CsAuO (I4/mmm, #139)
functional: PBE
formation energy: -0.85 eV per atom